Computed values

formula, space group, functional, calculated widest gap in the density of states around EF [eV], calculated gap between the highest occupied and lowest unoccupied levels [eV]
Mg3Cd2Zn3S8, Pm, DFT-LDA, 1.574, 1.574